Computed values

Q: What does DFT-PBEsol give for MnPtTeSe (Pma2) (2 + 2 superlattice)?
A: The average distance between Se and its 6 nearest neighbours is 2.640 Å.

Task: estimate the DFT (r2SCAN) result for Pb3CdSe4 (C2/m, monoclinic).
Answer: average distance between Se and its 6 nearest neighbours 3.033 Å